Computed values

| crystal | symmetry | method | formation energy [eV/atom] |
|---|---|---|---|
| CaSn₂Te₃ | Immm, no. 71 | r2SCANh | -0.80 |